{"formula": "Au substituting for Si at the Σ5 (210)[001] symmetric tilt grain boundary in diamond-cubic Si", "case": "substituting on the most open Si site, charge 0, one solute atom per 0.99 nm²", "xc": "r²SCAN", "remark": "not checked against measurements", "solute binding energy relative to a substitutional site in bulk Si, negative if bound [eV]": -0.37}